Simulation summary

We ran r2SCAN on PtRh3Te8 (P-3m1) and found that its relative mass increase Δm/m0 for the first S uptake step is 3.5 %.

When triclinic Cu4FeTiO6 (P-1) is calculated with r²SCAN+U, the crystal density is 5.36 g cm⁻³ and the ΔE vs. competing phases is 15 meV per atom.

When 2H-CrS2 (P63/mmc) is calculated with r2SCAN, the average volume per atom is 17.9 Å³/atom.

When orthorhombic Cu3PtO4 (Pmna) is calculated with r²SCAN+U+rVV10, the maximum magnetic moment on an individual atom is 0.63 Bohr magnetons, the magnetisation μ0M is 0.00 T and the min(E_non-FM) − EFM is -27.7 meV per magnetic atom.

When trigonal KBaLaTi2ReO9 (P3m1) is calculated with r²SCAN+U, the ΔE vs. competing phases is 47 meV per atom.

When Sr2GeO4 (P21/c) is calculated with r2SCAN, the compression modulus is 88 GPa.

We ran r²SCAN+rVV10 on orthorhombic NbVO4F2 (Pna21) and found that its formation energy per atom is -2.88 eV per atom.

When the monoclinic Ca2Ru3O8 (111) surface (C2/m) is calculated with r2SCAN, the γ_surf is 1.04 J/m².

When monoclinic Hg2ZnO2 (C2) is calculated with r2SCAN, the formation energy per atom is -0.76 eV per atom.

We ran r2SCAN on the trigonal ZrNb3Fe6Ga2 (10-12) surface (P3m1) and found that its γ_surf is 2.50 J/m².

We ran r2SCAN on hexagonal LaCo3Ga2 (P6/mmm) and found that its compression modulus is 110 GPa.

We ran the RPA on the volume (on r²SCAN's orbitals) on tetragonal AgBBr4 (I-4) and found that its RPA atomic volume is 28.10 Å³/atom.

When monoclinic La(ClO2)(SO4) (P21/c) (nonmagnetic calculation) is calculated with r²SCAN+rVV10, the computed lowest direct bandgap is 3.24 eV.

We ran r2SCAN on CrAgAl2 (P4/nmm) and found that its maximum magnetic moment on an individual atom is 2.30 Bohr magnetons, its magnetisation μ0M is 0.00 T and its magnitude of the spin polarization at the Fermi level is 0.00 %.

When CoS (F-43m) (no spin) is calculated with r2SCAN, the crystal density is 5.06 g cm⁻³, the cohesive energy is 4.12 eV per atom and the density of states at the Fermi level is 1.125 per eV per atom. In experiments on CoS (P63/mmc), the density is 5.95 g/cm³ and the cohesive energy is 4.1 eV per atom.

We ran r2SCAN on orthorhombic GaO (Pnnm) and found that its crystal density is 4.82 g cm⁻³, its ΔE vs. competing phases is 36 meV per atom and its cohesive energy is 4.57 eV per atom.

We ran HSE06 on Ag3VO4 (Cmcm) and found that its magnetization M is 0.00 Bohr magnetons per atom.

We ran r²SCAN+rVV10 on HfSn2O6 (I4/mmm) and found that its computed E_gap is 1.34 eV.

When cubic MgAgBi (F-43m) is calculated with r²SCAN+rVV10, the magnetization M is 0.00 Bohr magnetons per atom.

We ran r2SCAN on monoclinic YNbF6 (Pm) and found that its crystal density is 4.21 g cm⁻³, its ΔE vs. competing phases is 70 meV per atom and its cohesive energy is 5.71 eV per atom.

We ran r2SCAN on Ca2TiSe4 (P21) and found that its crystal density is 3.97 g cm⁻³, its ΔE vs. competing phases is 112 meV per atom and its cohesive energy is 4.48 eV per atom.

We ran r²SCAN+rVV10 on hexagonal InGaSe3 (P61) and found that its formation energy per atom is -0.69 eV per atom.

We ran r²SCAN+U on monoclinic Au2Ti2O5 (C2/m) (nonmagnetic calculation) and found that its crystal density is 8.07 g cm⁻³.

When the monoclinic Mg3V7Si5O20 (001) surface (C2/m) is calculated with r²SCAN+U (remark: may be polar), the γ_surf is 1.89 J/m².